According to PBEsol on HSE06 geometries, hafnium incorporated on the aluminum sublattice complexed with lanthanum incorporated on the aluminum sublattice in sapphire (alumina) (q = 0, S = 1/2, approximately C3 symmetry) has a N↑ − N↓ summed over all Al atoms of 0.03 electrons, a N↑ − N↓ summed over all Hf atoms of 0.47 electrons, a N↑ − N↓ summed over all La atoms of 0.18 electrons and a N↑ − N↓ summed over all O atoms of 0.31 electrons.
At the HSE06 hybrid DFT level, Hf on Al's site next to Ti on Al's site in wurtzite AlN (P63mc) (charge +1, spin 1/2, about Cs symmetry) shows a N↑ − N↓ summed over all Al atoms of 0.05 electrons, a N↑ − N↓ summed over all Hf atoms of 0.03 electrons, a N↑ − N↓ summed over all N atoms of 0.10 electrons and a N↑ − N↓ summed over all Ti atoms of 0.82 electrons.